First-principles data

N2H4 adsorbed on bare α-quartz SiO2(0001), closed by siloxane bridges, coverage 0.70 per nm², intact by HSE06-D3//r2SCAN+rVV10 (remark: not checked against measurements) → ΔE_ads (negative means binding) -0.33 eV
acetylacetone (enol) adsorbed on β-Si3N4(0001) with 6.0 OH and 6.0 NH per nm², molecular adsorbate, areal density 0.67 nm⁻² by RPBE-D3//r2SCAN+rVV10 (remark: not checked against measurements; the surface is metastable, as it has a lower form) → ΔE_ads (negative means binding) -0.67 eV
MoOCl2 adsorbed on the Mo(111) surface by r2SCAN+rVV10//rev-vdW-DF2 (remark: the same calculation in rev-vdW-DF2 missed its lab check) → binding energy to the surface (negative if bound) -6.89 eV, formation energy relative to Mo(s), HCl(g), H2O(g) and H2(g) -5.93 eV
HF adsorbed on Si(100)-(2×1), with one Cl on each dimer atom, coverage 0.85 per nm², intact by RPA+rSE@PBEsol//r2SCAN+rVV10 (remark: not checked against measurements) → ΔE_ads (negative means binding) -0.28 eV
SiMe3(NMe2) adsorbed on amorphous Al2O3 with 7.2 OH per nm², molecular adsorbate, areal density 0.90 nm⁻² by rev-vdW-DF2//r2SCAN+rVV10 (remark: not checked against measurements; one small patch, and a learned potential made the glass; the surface is metastable, as it has a lower form) → ΔE_ads (negative means binding) -1.04 eV
Zr(NEtMe)4 adsorbed on bare MgO(100), molecular adsorbate, areal density 0.71 nm⁻² by rev-vdW-DF2//r2SCAN+rVV10 (remark: not checked against measurements) → ΔE_ads (negative means binding) -1.34 eV
acetic acid adsorbed on hydroxylated monoclinic HfO2(-111), with 2.3 terminal OH and 2.3 bridging OH per nm², molecular adsorbate, areal density 0.76 nm⁻² by ωB97M-V//r2SCAN+rVV10 (remark: not checked against measurements; at best metastable, as a reacted form is lower in r2SCAN+rVV10) → ΔE_ads (negative means binding) -1.64 eV
SiHMe3 adsorbed on hydroxylated anatase TiO2(001), with 4.7 terminal OH per nm², molecular adsorbate, areal density 0.78 nm⁻² by HSE06-D3//r2SCAN+rVV10 (remark: not checked against measurements; the real surface's reconstruction is left out) → ΔE_ads (negative means binding) -0.62 eV
CH2CHCH2-precovered Rh(111) (2.0 CH2CHCH2 per nm²) with adsorbed O2, A = 1.01 nm² by RPBE//rev-vdW-DF2 (remark: the same calculation in rev-vdW-DF2 missed its lab check on clean surfaces) → binding energy to the surface (negative if bound) -0.95 eV
acetylacetone (enol) adsorbed on bare TiN(100), coverage 0.86 per nm², intact by r2SCAN+rVV10 (remark: this method missed its lab check) → ΔE_ads (negative means binding) -2.19 eV
HCHO adsorption complex on Si0.5Ge0.5(100)-(2x1) at an hydrogen coverage of one atom per dimer atom, molecular adsorbate, areal density 0.82 nm⁻² by r2SCAN+rVV10 (remark: not checked against measurements; one random arrangement of the alloy; at best metastable, as a reacted form is lower in r2SCAN+rVV10) → ΔE_ads (negative means binding) -0.27 eV
SiH3F adsorbed on Mo/Si-terminated tetragonal MoSi2(110) by RPBE//rev-vdW-DF2 (remark: the same calculation in rev-vdW-DF2 missed its lab check) → binding energy to the surface (negative if bound) -0.67 eV, formation energy (gas-phase references: HF, SiH4, H2) -1.65 eV
SiCl2 adsorbed on Si-terminated ZrSi2(021) (axes c < a < b) by r2SCAN+rVV10//rev-vdW-DF2 (remark: the same calculation in rev-vdW-DF2 missed its lab check) → binding energy to the surface (negative if bound) -2.73 eV, formation energy (gas-phase references: HCl, SiH4, H2) -2.65 eV
SiMe3(NHSiMe3) adsorbed on bare Ir(111), molecular adsorbate, areal density 0.98 nm⁻² by vdW-DF2 (remark: the same calculation in r2SCAN+rVV10 missed its lab check; at best metastable, as a reacted form is lower in r2SCAN+rVV10) → ΔE_ads (negative means binding) -0.68 eV
cyclo[C(C(CH2)(CH3))CHCHC(CH3)CHCH] adsorbate on the (10-15) surface of ruthenium by RPBE//rev-vdW-DF2 (remark: the same calculation in rev-vdW-DF2 missed its lab check) → binding energy to the surface (negative if bound) -1.70 eV, formation energy referenced to gas-phase CH4 and H2 9.55 eV